DFT results

Task: estimate the DD-r2SCAN result for Pt_{Si} in 4H-carborundum (space group P63mc, hexagonal) (on the hexagonal site of Si, net spin 0 μB at charge +2 and 1 μB at charge +1).
Answer: transition level above valence band (+2/+1) 0.69 eV and transition level below conduction band (+2/+1) 2.81 eV

Q: What does r2SCAN give for a substitutional nitrogen impurity (N_O) in amorphous In-Ga-Zn-O of composition In:Ga:Zn = 1:4:1 (at an O site originally bonded to Ga at 1.82 Å, Ga at 1.83 Å, Zn at 2.02 Å) (remark: a learned potential made the glass; not checked against measurements, and a related check on crystals missed; one site in one model; includes a lasting rearrangement of the glass; in a larger cell the conduction band may take its electrons)?
A: The transition level above valence band (+1/-1) is 1.06 eV.

Q: What does HSE06 on r2SCAN geometries give for an extra Ni atom in amorphous Si3N4 (mean over cells' lowest sites) (remark: not checked against measurements; a learned potential made the glass; the guest binds to a flaw of the glass in some cells; charge or spin leaves the guest in some cells)?
A: The transition level above valence band (0/-1) is 2.83 eV.

Task: estimate the DD-r2SCAN result for V_{O} in sinoite (disilicon dinitride oxide) (net spin 1 μB at charge +1 and 0 μB at charge 0) (remark: one charge is never the lowest (negative U)).
Answer: transition level above valence band (+1/0) 1.99 eV and transition level below conduction band (+1/0) 6.06 eV

Task: estimate the r2SCAN result for B on Al's site next to Si on Al's site in wurtzite AlN (space group P63mc) (in its lowest form at each charge) (remark: not checked against measurements).
Answer: transition level above valence band (+1/0) 4.32 eV, pressure coefficient of the transition level's height above the valence band (+1/0) 17 meV/GPa and pressure coefficient of the transition level's depth below the conduction band (+1/0) 25 meV/GPa

Q: What does G0W0 from r2SCAN + r2SCAN relaxation energies give for Ni on Si's site in zinc-blende GeSi (space group F-43m) (remark: less sure for a partly filled d or f shell; a charge may not be stable; not converged with the cell's size; not checked against measurements)?
A: The transition level above valence band (-1/-2) is 1.20 eV.

Q: What does r2SCAN with HSE06 band edges give for Au_{i} in α-aluminium oxide (remark: a lower state may be missing; spin-orbit coupling matters here, and is left out; less sure for a partly filled d or f shell; the carriers may be the host's own; an unsure finite-size correction; the host's gap may be too narrow; the guest may have taken a host atom's site)?
A: The transition level above valence band (+4/+3) is 1.38 eV, the transition level below conduction band (+4/+3) is 6.73 eV, the transition level above valence band (+3/+2) is 2.45 eV and the transition level below conduction band (+3/+2) is 5.66 eV.

Task: estimate the rev-vdW-DF2 result for Al substitutional at the Mo site of freestanding single-layer 2H-MoTe2 (remark: such values missed their lab check).
Answer: transition level above valence band (+1/0) -0.16 eV, transition level below conduction band (+1/0) 1.27 eV, transition level relative to the vacuum level (+1/0) -5.24 eV, transition level above valence band (0/-1) 0.60 eV, transition level below conduction band (0/-1) 0.50 eV and transition level relative to the vacuum level (0/-1) -4.48 eV

Task: estimate the HISS result for Hf_{i} in monoclinic hafnium dioxide (net spin 0 μB at charge 0 and 1 μB at charge -1) (remark: this method missed its lab check).
Answer: transition level above valence band (0/-1) 5.92 eV and transition level below conduction band (0/-1) 0.66 eV

Q: What does rev-vdW-DF2 give for an adatom of K on free-standing monolayer 1T-HfS2 (remark: a shallow level, mostly set by the cell's size; depends on the cell's size; such values missed their lab check)?
A: The transition level above valence band (+1/0) is 1.01 eV, the transition level below conduction band (+1/0) is 0.21 eV and the transition level relative to the vacuum level (+1/0) is -5.51 eV.

Q: What does HSE06 give for Hg on Mg's site in MgO (space group Fm-3m) (in its lowest form at each charge) (remark: not checked against measurements)?
A: The transition level above valence band (+1/0) is 1.00 eV, the pressure coefficient of the transition level's height above the valence band (+1/0) is 9 meV/GPa and the pressure coefficient of the transition level's depth below the conduction band (+1/0) is 56 meV/GPa.

Q: What does r2SCAN with HSE06 band edges give for W_{Al} in Al7InN8 (space group Cm, monoclinic) (an ordered alloy, on the 4b site with 4 N neighbours at a mean 1.90 Å) (remark: spin-orbit coupling matters here, and is left out; less sure for a partly filled d or f shell; a charge may not be stable; the host's gap may be too narrow)?
A: The transition level above valence band (0/-1) is 4.46 eV and the transition level below conduction band (0/-1) is 0.07 eV.